DFT results

At the r2SCAN level, YIrSi in P21/c shows a permittivity at 633 nm (ε1) of 5.6 and a permittivity at 633 nm (ε2) of 20.
According to r2SCAN+rVV10, monoclinic Bi2PtBa2 in C2/m has a permittivity at 633 nm (ε1) of 6.3 and a permittivity at 633 nm (ε2) of 9.8.
At the r2SCAN level, LaPd2Ge2 in P4/nmm shows a permittivity at 633 nm (ε1) of -3.0 and a permittivity at 633 nm (ε2) of 11.
At the r2SCAN level, rhombohedral IrMn3Zr2 in R-3m shows a permittivity at 633 nm (ε1) of 3.0 and a permittivity at 633 nm (ε2) of 27.
According to r2SCAN, tetragonal In5PdRh4 in P4/mmm has a permittivity at 633 nm (ε1) of -1.3 and a permittivity at 633 nm (ε2) of 13.
According to r2SCAN, orthorhombic Ag2Y2La in Cmcm has a permittivity at 633 nm (ε1) of -4.8 and a permittivity at 633 nm (ε2) of 14.
According to r2SCAN, hexagonal barium rhodate in P63/mmc has a permittivity at 633 nm (ε1) of 5.3 and a permittivity at 633 nm (ε2) of 0.63.
According to r2SCAN, tetragonal GaPt9Ti2 in P4/mmm has a permittivity at 633 nm (ε1) of 17 and a permittivity at 633 nm (ε2) of 39.
At the r2SCAN level, anilite (Cu7S4) shows a permittivity at 633 nm (ε1) of 9.7 and a permittivity at 633 nm (ε2) of 1.8.
According to r2SCAN, orthorhombic Pd5LaP2 in Immm has a permittivity at 633 nm (ε1) of -0.17 and a permittivity at 633 nm (ε2) of 13.
At the r2SCAN level, orthorhombic Ru4Mn3V in Pmmm shows a permittivity at 633 nm (ε1) of 6.4 and a permittivity at 633 nm (ε2) of 35.
According to r2SCAN, orthorhombic nickel monoboride in Pnma has a permittivity at 633 nm (ε1) of 1.9 and a permittivity at 633 nm (ε2) of 17.